| Compound | Symmetry | System | experimental value | Functional | Remark | Result |
|---|---|---|---|---|---|---|
| scandium monotelluride (ScTe) | Fm-3m | - | - | r2SCAN meta-GGA | - | mean density of states in a window of roughly ±0.2 eV centred on E$_F$ 0.760 states/eV per atom; ⟨v$_F$⟩ 5.596 10⁵ m/s |
| ordered Sn$_{0.5}$Si$_{0.5}$C | P-4m2 | - | - | GGA-PBEsol | - | a 3.304 Å; c 4.719 Å; density ρ 5.504 g/cc; mean NN distance 1.982 Å |
| SnTi$_2$TeS$_2$Se$_3$ | - | 2D sheet | - | GGA-PBE | - | mean density of states in a window of roughly ±0.2 eV centred on E$_F$ 0.288 states/eV per atom |
| Zr$_2$CSi | R-3m | - | - | revPBE | - | average volume per atom 16.4 Å³/atom |
| Li$_9$Si$_4$ | P6$_3$/mmc | - | - | MACE-MPA-0 (machine-learned potential) | without LO-TO splitting | highest Γ-point phonon frequency 477 cm^-1 |
| V$_2$InC | P6$_3$/mmc | - | - | GGA-PBE | - | mean density of states in a window of roughly ±0.2 eV centred on E$_F$ 0.669 states/eV per atom |
| GaSbP2 | P-4m2 | at 1.5 GPa | - | r2SCAN meta-GGA | - | min. optical phonon freq. at Γ (imag. as negative) 42.95 cm^-1 |
| Mn$_2$BO$_4$ | P2$_1$/c | - | - | PBE+U | - | net magnetic moment μ 1.29 μB per atom |
| Mg3CdZn2O6 | P3m1 | - | - | HSE03 | - | theoretical min. direct gap 2.059 eV |
| LiAgP$_2$S$_6$ | C2 | - | - | GLLB-SC | doubtful | directional harmonic mean hole mass ⟨1/m$_h$*⟩⁻¹ 1.057 mₑ |
| Ga$_2$AlAsSb$_2$ | P3m1 | - | - | r2SCAN meta-GGA | - | effective mass of electrons 0.10 mₑ |
| InSbNP | P3m1 | - | - | PBE+D3(BJ) | - | a 3.623 Å; c 7.922 Å; density ρ 5.191 g/cc; mean NN distance 2.339 Å |
| cubic cadmium(II) telluride | - | -4.5% [111] uniaxial strain, lateral dimensions fixed | unstrained CdTe (F-43m): band gap = 1.45 eV (bulk) | HSE06@PBE | - | theoretical band gap 1.24 eV |
| PbSi5N8 | R-3m | +3% biaxial strain in the (0001) plane | - | GFN1-xTB (tight binding) | - | theoretical min. direct gap 1.219 eV |
| Ba$_2$RuTaO$_6$ | Fm-3m | - | - | DFT-LDA | - | mean density of states in a window of roughly ±0.2 eV centred on E$_F$ 0.402 states/eV per atom; spin polarisation in the vicinity of the Fermi level -51.55 %; maximum local spin moment 0.670 μ_B |
| PbZn$_2$PSb | P4mm | - | - | PET-OMAD-S (machine-learned potential) | without LO-TO splitting | highest Γ-point phonon frequency 223 cm^-1 |